DFT results

Formula  Symmetry  Theory  Remark  ΔHf [eV atom⁻¹]
Mg2Cu3Zn  R-3m, no. 166  r²SCAN  doubtful: it includes the strain energy of another functional's geometry  -0.17